DFT results

Formula; Symmetry; Functional; Computed bandgap [eV]
KMnPuBr₆; P3̄1c, trigonal; HSE06; 3.4
KTl₂BSe₃; P2₁/m, monoclinic; HSE06; 1.5